Calculated properties

Y2Hf2N3 (space group R-3m) was studied in r2SCAN, where its volume equals 15.0 Å³/atom.

La2Ni4Zn5 (space group Fmmm) was studied in r2SCAN, where its volume equals 16.8 Å³/atom.